{"formula": "hexagonal GdIr5", "sg": "P6/mmm, No. 191", "xc": "r2SCAN", "bulk elastic modulus [GPa]": 252}
{"formula": "rhombohedral calcium fluosilicate (CaSiF6)", "sg": "R-3, No. 148", "case": "treated as non-magnetic", "xc": "r2SCAN", "bulk elastic modulus [GPa]": 12}
{"formula": "tetragonal CaRhPdP2", "sg": "I-4m2, No. 119", "xc": "r2SCAN", "bulk elastic modulus [GPa]": 136}
{"formula": "orthorhombic TiVSi", "sg": "Pnma, No. 62", "xc": "r2SCAN", "bulk elastic modulus [GPa]": 172}
{"formula": "ErIr3B2", "sg": "P6/mmm", "xc": "PBE", "bulk elastic modulus [GPa]": 251}
{"formula": "orthorhombic LiHo(CN2)2", "sg": "Pbcn, No. 60", "xc": "r²SCAN+rVV10", "bulk elastic modulus [GPa]": 53}
{"formula": "tetragonal GdCo2B2", "sg": "I4/mmm, No. 139", "xc": "PBE", "bulk elastic modulus [GPa]": 141}
{"formula": "orthorhombic Ca2BiO2(AsO4)", "sg": "Cmc2_1, No. 36", "xc": "r2SCAN", "bulk elastic modulus [GPa]": 71}
{"formula": "Cr3Ni", "sg": "Pm-3m", "case": "no spin", "xc": "r2SCAN", "bulk elastic modulus [GPa]": 265}
{"formula": "triclinic MgZnB2O5", "sg": "P-1, No. 2", "xc": "r²SCAN+rVV10", "bulk elastic modulus [GPa]": 135}
{"formula": "hexagonal SrAs2O6", "sg": "P6_3/mcm, No. 193", "xc": "r2SCAN", "bulk elastic modulus [GPa]": 125}
{"formula": "monoclinic lithium metatitanate (Li2TiO3)", "sg": "C2/c, No. 15", "xc": "r2SCAN", "bulk elastic modulus [GPa]": 135}
{"formula": "C15 TaV2", "expt.": "bulk modulus 194 GPa (C15, 298 K)", "xc": "r2SCAN", "bulk elastic modulus [GPa]": 208}
{"formula": "Li2PdSb2", "sg": "P21/c", "xc": "r²SCAN+rVV10", "bulk elastic modulus [GPa]": 52}
{"formula": "YNi2", "sg": "Fd-3m", "case": "no spin", "xc": "PBE", "bulk elastic modulus [GPa]": 118}
{"formula": "orthorhombic diyttrium tritelluride (Y2Te3)", "sg": "Fddd, No. 70", "xc": "r²SCAN+rVV10", "bulk elastic modulus [GPa]": 35}
{"formula": "hexagonal TlZrSe2", "sg": "P6_3/mmc, No. 194", "xc": "r2SCAN", "bulk elastic modulus [GPa]": 51}
{"formula": "D019 MoIr3", "xc": "PBE", "bulk elastic modulus [GPa]": 340}
{"formula": "VReRuGe", "sg": "F-43m", "xc": "r2SCAN", "bulk elastic modulus [GPa]": 279}
{"formula": "trigonal Zr3Ti3P2S4", "sg": "P3m1, No. 156", "xc": "r2SCAN", "bulk elastic modulus [GPa]": 139}
{"formula": "hexagonal Ti2OS", "sg": "P6_3/mmc, No. 194", "xc": "PBE", "bulk elastic modulus [GPa]": 156}
{"formula": "hexagonal Laves phase LuRe2", "xc": "r2SCAN", "bulk elastic modulus [GPa]": 228}
{"formula": "LiIn5Se8", "sg": "P-42m", "xc": "r2SCAN", "bulk elastic modulus [GPa]": 28}
{"formula": "orthorhombic Tc2MnB3", "sg": "Cmcm, No. 63", "xc": "r2SCAN", "bulk elastic modulus [GPa]": 290}
{"formula": "tetragonal Cs2LiVF6", "sg": "I4/mmm, No. 139", "xc": "r²SCAN+rVV10", "bulk elastic modulus [GPa]": 43}
{"formula": "BaIr2Al2", "sg": "I4/mmm", "xc": "r2SCAN", "bulk elastic modulus [GPa]": 71}
{"formula": "NaLiBe2N2", "sg": "C2221", "xc": "r²SCAN+rVV10", "bulk elastic modulus [GPa]": 71}
{"formula": "tetragonal Ni2RhPtZn4", "sg": "I4/mmm, No. 139", "xc": "r2SCAN", "bulk elastic modulus [GPa]": 184}
{"formula": "monoclinic TiVNi2Si2", "sg": "P2_1/m, No. 11", "case": "treated as non-magnetic", "xc": "r2SCAN", "bulk elastic modulus [GPa]": 200}
{"formula": "Ni3Pt3GeSi2", "sg": "P-62m", "case": "no spin", "xc": "r2SCAN", "bulk elastic modulus [GPa]": 219}
{"formula": "NbRuSb half-Heusler", "xc": "r²SCAN+rVV10", "bulk elastic modulus [GPa]": 187}
{"formula": "orthorhombic sodium hyperoxide (NaO2)", "sg": "Immm, No. 71", "xc": "r²SCAN+rVV10", "bulk elastic modulus [GPa]": 39}